Q: What does r2SCAN+rVV10 give for monoclinic S$_{3}$Sn$_{4}$Te [Pm, #6] (temp. 300 K)?
A: The 50% thermal conductivity accumulation frequency is 39 cm⁻¹ and the 90% thermal conductivity accumulation frequency is 96 cm⁻¹.